DFT results

r2SCAN meta-GGA gives MgHf2O5 [Cmcm] a V/N of 13.2 Å3/atom.

r²SCAN+U gives a (010)-oriented surface of triclinic BiMnO(AsO₄) [P1̄] a γ_surf of 0.62 J m-2.

r²SCANh, of the electrons alone, at long wavelengths predicts that tetragonal cesium azide has a linear birefringence of 0.169 and a refractive index of 1.584.

r2SCAN meta-GGA predicts that tetragonal ZnCN₂ (zinc cyanamide) [I4̄2d] has a phonon thermal conductivity κ_ph in the direction where it is highest, from the Boltzmann equation with r2SCAN at room temperature of 7.37 W/(m·K).